Computed values

Task: estimate the DFT-HSE06 result for a two-dimensional crystal of germanium telluride.
Answer: computed minimum direct energy gap 1.160 eV

Q: What does PBE+D4 give for Al4TeSe2S (P3m1)?
A: The computed minimum direct energy gap is 1.330 eV.

Task: estimate the DFT-r2SCAN result for ordered Ge0.5Sn0.5O2 (P-6m2).
Answer: computed minimum direct energy gap 2.859 eV

Q: What does HSE06@PBE give for SiCN2H5BrCl2 (Pmm2) (at 1 GPa)?
A: The computed minimum direct energy gap is 1.671 eV.

Q: What does DFT (LDA) give for magnesium zirconate (I4/mcm)?
A: The computed minimum direct energy gap is 1.937 eV.

Task: estimate the HSE06@PBE result for CsLaNb2O7 (P4/mmm) (+2% strain along the [100] axis, no transverse cell relaxation).
Answer: computed minimum direct energy gap 3.755 eV

Q: What does HSEsol give for SrAl2TiO6 (I-42m)?
A: The computed minimum direct energy gap is 3.107 eV.

Q: What does HSE03 give for a sheet of B2PN (+3% biaxial strain in its plane)?
A: The computed minimum direct energy gap is 2.762 eV.

Q: What does DFT-PBEsol give for a two-dimensional crystal of tin diselenide?
A: The computed minimum direct energy gap is 1.097 eV.

Q: What does DFT-PBE give for PbSi2C3 (P3m1)?
A: The computed minimum direct energy gap is 0.908 eV.

Q: What does PBE0@PBE give for AlB7N6P2 (Cm)?
A: The computed minimum direct energy gap is 2.531 eV.

Q: What does DFT-HSE06 give for CuAu-ordered Ga0.5Al0.5N (-1.5% equibiaxial strain in (110))?
A: The computed minimum direct energy gap is 4.247 eV.